Task: estimate the r2SCAN+rVV10 result for monoclinic Pa2SnS6 [C2/c].
Answer: shear modulus 9.1 GPa, Young's modulus 24.1 GPa, Poisson ratio 0.32, density 5.06 g/cm³, hydrostatic bulk modulus 14.9 GPa and universal anisotropy index 5.6

Task: estimate the DFT (r2SCAN) result for tetragonal Sc5Al3 [P4/mmm].
Answer: shear modulus 47.7 GPa, Young's modulus 118 GPa, Poisson ratio 0.23, density 3.06 g/cm³, hydrostatic bulk modulus 73.4 GPa and universal anisotropy index 2.0

Task: estimate the r2SCAN+U result for triclinic V(PO4)F [P-1].
Answer: shear modulus 45.4 GPa, Young's modulus 112 GPa, Poisson ratio 0.23, density 3.29 g/cm³, hydrostatic bulk modulus 65.7 GPa and universal anisotropy index 3.7

Task: estimate the r2SCAN+U result for Sr2CoFeO6 [I4/mmm].
Answer: shear modulus 89.1 GPa, Young's modulus 221 GPa, Poisson ratio 0.24, density 5.62 g/cm³, hydrostatic bulk modulus 142 GPa and universal anisotropy index 0.02

Task: estimate the DFT (r2SCAN) result for tetragonal Co4PtGa5 [P4/mmm].
Answer: shear modulus 68.1 GPa, Young's modulus 182 GPa, Poisson ratio 0.34, density 10.5 g/cm³, hydrostatic bulk modulus 186 GPa and universal anisotropy index 1.1

Task: estimate the DFT (r2SCAN) result for CoPt3Ge4 [Pm].
Answer: shear modulus 72.0 GPa, Young's modulus 187 GPa, Poisson ratio 0.30, density 12.5 g/cm³, hydrostatic bulk modulus 152 GPa and universal anisotropy index 0.23

Task: estimate the r2SCAN+rVV10 result for monoclinic AuRhTe4 [P2/m].
Answer: shear modulus 30.3 GPa, Young's modulus 73.0 GPa, Poisson ratio 0.20, density 8.52 g/cm³, hydrostatic bulk modulus 36.2 GPa and universal anisotropy index 1.2

Q: What does DFT (r2SCAN) give for orthorhombic KTeF5 [Pbcm]?
A: The shear modulus is 9.1 GPa, the Young's modulus is 22.8 GPa, the Poisson ratio is 0.25, the density is 3.58 g/cm³, the hydrostatic bulk modulus is 15.1 GPa and the universal anisotropy index is 0.95.
In experiments on it, the density is 3.55 g/cm³ (pycnometry in perfluorotetralin).